DFT results

## BiOI/WSi2N4 heterobilayer
r2SCAN+rVV10 with HSE06 band edges results
remark: this method failed a lab check: barrier for holes
valence band step from BiOI to WSi2N4: 1.11 eV

## ZrNI/MoSSe heterobilayer
r2SCAN+rVV10 with HSE06 band edges results
remark: this method failed a lab check: barrier for holes
valence band step from ZrNI to MoSSe: -0.188 eV